crystal & space group & functional & average DOS within approximately ±0.2 eV of the Fermi level [states/eV per atom] \\
\hline
ordered Ta0.5Nb0.5W2 & #35 & WC & 0.504 \\